Simulation summary

compound & space group & functional & valence-band spin splitting Δ$_{v}$ [meV] & valence-band spin-splitting strength α$_{v}$ [eV Å] & spin splitting of the conduction band [meV] & spin-splitting parameter α of the conduction band [eV Å] \\
\hline
sodium thorium tin selenide Na$_{2}$ThSnSe$_{4}$ & P2/m, no. 10 & r²SCAN with spin–orbit coupling & 0.00 & 0.00 & 0.00 & 0.00 \\